With DFT-r2SCAN, we obtain for HoAuSn in F-43m a high-frequency dielectric constant of 19.5, an ε_ionic of 0.91, a refractive index of 4.41, a birefringence of 0.000, a below-bandgap Fresnel reflectance of 0.397 and an optical polarizability of 15.1 Å³ per formula unit. Calculations on orthorhombic Y₃AsO₆ in #36 with DFT-HSE06 yield a high-frequency dielectric constant of 3.78, a refractive index of 1.94, a birefringence of 0.030, a below-bandgap Fresnel reflectance of 0.103 and an optical polarizability of 16.3 Å³ per formula unit. Calculations on monoclinic Fe₂VO₃(PO₄) in #8 with DFT-HSE06 yield a high-frequency dielectric constant of 4.24, a refractive index of 2.06, a birefringence of 0.157, a below-bandgap Fresnel reflectance of 0.120 and an optical polarizability of 15.8 Å³ per formula unit. Calculations on monoclinic palladium vanadium oxide PdV₂O₆ in #15 with DFT-HSE06 yield a high-frequency dielectric constant of 4.97, a refractive index of 2.23, a birefringence of 0.238, a below-bandgap Fresnel reflectance of 0.145 and an optical polarizability of 17.0 Å³ per formula unit. Calculations on monoclinic Ba₂BiTaO₆ with DFT-r2SCAN yield a high-frequency dielectric constant of 5.14, an ε_ionic of 102, a refractive index of 2.27, a birefringence of 0.017, a below-bandgap Fresnel reflectance of 0.150 and an optical polarizability of 21.8 Å³ per formula unit. With DFT-HSE06, we obtain for hexagonal strontium indium nitride Sr₃InN₃ in #176 a high-frequency dielectric constant of 5.92, a refractive index of 2.43, a birefringence of 0.361, a below-bandgap Fresnel reflectance of 0.174 and an optical polarizability of 21.2 Å³ per formula unit. Calculations on orthorhombic lithium nickel manganese oxide Li₂NiMn₂O₆ in #64 with r²SCAN+U and HSE06 (remark: has imaginary modes) yield a high-frequency dielectric constant of 4.82, a refractive index of 2.19, a birefringence of 0.671, a below-bandgap Fresnel reflectance of 0.140, an optical polarizability of 14.5 Å³ per formula unit and an ωLO,max of 710 cm⁻¹. With r²SCAN and r²SCAN+rVV10, we obtain for 1T-ZrS₂ in #164 a high-frequency dielectric constant of 8.09, an ε_ionic of 21.9, a refractive index of 2.84, a birefringence of 0.840, a below-bandgap Fresnel reflectance of 0.230 and an optical polarizability of 11.5 Å³ per formula unit. Experiment gives it an electronic permittivity of 9.23 (CdI2 type, in the basal plane, 298 K, infrared reflectance) and a refractive index of 1.74 (at 589 nm, least principal value).